Calculated properties

The F_{O}-H_{i} associate in low quartz (silica) (charge 0, C1 symmetry, local vibrational mode: the highest of 4, mainly a stretch of Si-H) was studied in r2SCAN, where its harmonic frequency ω equals 2512 1/cm, its harmonic wavenumber with deuterium substituted for the hydrogen atom of the defect equals 1803 1/cm and its harmonic LVM frequency ω with one ³⁰Si instead of ²⁸Si at a distance of 1.44 Å from the defect H atom equals 2510 1/cm.
Within r2SCAN-D4//ωB97X-D3(BJ), the gas-phase dissociative ionization e⁻ + GaMe2(OH2) → GaMe(OH2) + CH3⁺ + 2 e⁻ (remark: not checked against measurements) is found to have a thermodynamic threshold energy at 0 K of 11.67 eV.
Within dielectric-dependent range-separated hybrid r2SCAN, N on S's site beside N on S's site in the same plane in free-standing monolayer 2H-WS2 (remark: a charge is only barely stable; such values missed their lab check) is found to have a (0/+1) CTL above the VBM of 0.08 eV, a (0/+1) CTL below the CBM of 2.84 eV and an absolute (+1/0) transition level (vacuum level = 0) of -6.35 eV.
Within ωB97M-V/SMD//B3LYP-D4 with no outer waters, Mn(NO3)(H2O)5⁺ (aq) (octahedral, sextet, ligand bound by 1 O; ligand, in any protonation state: nitrate) is found to have a HOMO energy of -9.737 eV, a lowest unoccupied molecular orbital (LUMO) energy (state may be diffuse) of 0.408 eV, a ΔE_solv (continuum model) of -397.9 kJ/mol and a dipole moment (origin at the center of mass) of 19.20 D.
The reaction Ru(EtCp)2 → C14H17Ru* + H* (by C-H scission; Ru(EtCp)2 = bis(ethylcyclopentadienyl)ruthenium) at a full inhibitor layer of butanethiol (bound by BuSH → C4H9S* + ½ H2; 5.7 per nm²), less one molecule per cell, on bare ruthenium(0001) (surface cell area 1.57 nm²) was studied in r2SCAN+rVV10 (remark: an unconfirmed saddle), where its reacting C···H separation at the transition state equals 1.62 Å, its reacting H···Ru separation at the transition state equals 1.68 Å and its reacting C···Ru separation at the transition state equals 2.33 Å.
Within binary-encounter-Bethe (BEB) theory on Hartree-Fock orbitals with an ωB97M-V threshold, gaseous Hf(NH2)2(NMe2)2 (name: diamidobis(dimethylamido)hafnium) (remark: not checked against measurements; Hartree-Fock's electronic state may differ from DFT's) is found to have a total electron-impact ionization cross section Q_ion(8 eV) of 0.0335 Å², a total electron-impact ionization cross section Q_ion(10 eV) of 0.560 Å², a total electron-impact ionization cross section Q_ion(12 eV) of 1.63 Å², a total electron-impact ionization cross section Q_ion(15 eV) of 3.85 Å², a total electron-impact ionization cross section Q_ion(20 eV) of 9.04 Å² and a total electron-impact ionization cross section Q_ion(30 eV) of 16.8 Å².
the unimolecular decomposition of CHF2CHF(g) to CHF2CH(g) and F(g) (parent molecule: 1,2,2-trifluoroethyl radical) was studied in CCSD(T)//ωB97X-D3(BJ) (remark: not checked against measurements), where its bond dissociation energy at 0 K equals 5.13 eV.
An ordered monolayer of the carboxylic acid C12H24O3 (R-COOH → RCOO* + H*, R = 11-hydroxyundecyl, H* on a surface anion) on pristine m-HfO2(-111) (packing density 4.58 molecules/nm², 2 per supercell) was studied in rev-vdW-DF2 (remark: this kind of calculation missed its lab check), where its film thickness from the topmost atom of the uncoated substrate to the topmost atom of the monolayer, ignoring hydrogen equals 13.0 Å.
Within TASK, interstitial C near the interface of SiO2 on 4H-SiC(1-100) (0.1 Å into the amorphous SiO2 from interface 1, bonded to 1 C + 1 O + 1 Si at charge +2, bonded to 1 C + 3 Si at charge -2) (remark: one site in one model; includes a wider rearrangement of the stack; the same calculation in HSE06 missed its lab check) is found to have an effective correlation energy U_eff at charge state +1 of 0.61 eV, an effective correlation energy U_eff at charge state 0 of 1.83 eV and an effective correlation energy U_eff at charge state -1 of 0.52 eV.
Within HSE06, the Re_{Ga} defect in IGZO (P2/m, monoclinic) (cation-ordered cell, minimum-energy defect configuration for every charge state) (remark: the supercell may bias an open shell's anisotropy; not checked against measurements) is found to have an algebraically smallest eigenvalue of Pij, the elastic dipole tensor, in the +3 charge state with EF at the valence-band edge (positive if the crystal expands) of 9.3 eV, an elastic dipole tensor, middle principal component, q = +3, EF at VBM, positive if the defect expands the lattice of 13.2 eV and a largest principal elastic dipole component, q = +3, Fermi level referenced to and set at the VBM (positive sign for lattice dilation) of 23.1 eV.
The C_{O}-F_{O} associate in β-gallium(III) oxide (charge 0, spin 1/2, on the O site with 3 Ga at a mean 1.91 Å and the O site with 3 Ga at a mean 1.87 Å, about C1 symmetry, nucleus: C with 3 Ga at 1.87 to 1.89 Å, part of the defect and with the most spin) was studied in PBEsol on HSE06 geometries (remark: this charge is never the stable one), where its isotropic ¹³C hyperfine coupling constant equals 69.2 MHz, its anisotropic ¹³C HFC A_aniso (A∥ = A_iso + 2A_aniso) equals 66.4 MHz and its Voronoi atomic spin population ρ equals 0.765 electrons.
Within PBEsol ΔSCF on r2SCAN+rVV10 geometries, an N atom (bonded to 2 C and Hf; one of 2 alike) of intact adsorbed Hf(NMe2)4 on Ir(111) with a quarter monolayer of O adsorbed at fcc hollows in a (2×2) pattern (at a coverage of 0.98/nm²) (remark: its lab check passed, but had no case like this) is found to have a N 1s BE (vs. EF, one-point calibration to experiment) of 397.62 eV.
N on O's site in rutile SnO2 (P42/mnm) (charge +2, spin 1/2, about C1 symmetry, nucleus: Sn with 5 O at 1.94 to 2.44 Å and 1 N at 2.06 Å, 2.06 Å from the atom with the most spin) was studied in r2SCAN on HSE06 geometries (remark: this charge is never the stable one; the isotropic part lacks core polarization), where its Fermi contact term of the ¹¹⁹Sn hyperfine interaction equals 363 MHz and its anisotropic part (A∥ − a)/2 of the ¹¹⁹Sn hyperfine interaction equals 4.99 MHz.
Within HSE06, O vacancy near the amorphous SiO2/amorphous InGaZnO4 interface (model 2) (z = 1.7 Å into a-SiO2 (z = 0 at interface 1), bonding neighbors: 2 Si) (remark: one site in one model; a metastable level; a nearby site is lower; a lower state of another sort isn't counted; includes a wider rearrangement of the stack; not converged with the cell's size; this method missed its lab check) is found to have an Et − Ev (+1/0), a-SiO2 of 3.22 eV and an E_CBM(a-SiO2) − ε(+1/0) of 4.26 eV.
Within r2SCAN+rVV10, the reaction Al* + 3 F* + 3 Zn(C2H5)2(g) → Al(C2H5)3(g) + 3 ZnF(C2H5)(g) at the added Al atom (originally bonded to 5 F) on α-AlF3(01-12) with one added AlF3 unit (1.92 nm² cell) (remark: this method missed its lab check on which materials etch) is found to have an energy change of the overall reaction per etched atom of 5.82 eV.
wurtzite Al0.75Sc0.25N with In on 2.08% of the cation sites (stress-free, one quasi-random Al35Sc12InN48 cell, lowest unconstrained path found for polarization reversal in 48 formula units) was studied in PBEsol (remark: not checked against measurements), where its polarization reversal barrier equals 73.9 meV per formula unit.